Nb on Mo's site beside O on S's site in free-standing monolayer 2H-MoS2
functional: HSE
charge state with the lowest formation energy at midgap E_F: -1 e
highest stable charge state: 0.00 e
minimum stable defect charge q_min: -1 e